According to DFT-r2SCAN, CoTi in Pm-3m (biaxially strained by +1% in the (110) plane) has a magnetization M of 0.45 μ_B/atom.
According to HSE12, Pd<sub>2</sub>USi<sub>2</sub> in I4/mmm has a magnetization M of 0.00 μ_B/atom.
According to DFT-HSE06, NbVSr<sub>2</sub>O<sub>6</sub> in C2/m (alternating spin-up and spin-down (010) planes) has a magnetization M of 0.00 μ_B/atom.
At the HSE06+D3(BJ) level, VW<sub>3</sub>Se<sub>8</sub> in P-6m2 (biaxially strained by -0.8% in the (10-10) plane) shows a magnetization M of 0.08 μ_B/atom.
At the DFT-PBEsol level, Fe3Pt2Ni5 in P3m1 shows a magnetization M of 1.17 μ_B/atom.
According to MS-B86bl, Ga<sub>3</sub>Co<sub>4</sub>Mn in Pmmm (remark: doubtful) has a magnetization M of 0.61 μ_B/atom.
At the DFT-r2SCAN level, tetragonal Ti2Co4CuRh in P4/mmm (at 5 gigapascals) (remark: doubtful) shows a magnetization M of 0.46 μ_B/atom.
At the DFT-PBEsol level, double perovskite MoFePb2O6 (same cell size and shape as Ba2FeMoO6) shows a magnetization M of 0.40 μ_B/atom.